Simulation summary

With r2SCAN, we obtain for Sc2Au6In (space group C2/m) a spectral width of the hyperbolic regime of 0.00 eV and a mean imaginary dielectric constant ε₂ due to interband transitions at wavelengths of 800 to 2500 nm of 36.

Calculations on Ca4Pd3 (space group C2/m, no. 12) with r2SCAN yield a spectral width of the hyperbolic regime of 0.00 eV and a mean imaginary dielectric constant ε₂ due to interband transitions at wavelengths of 800 to 2500 nm of 22.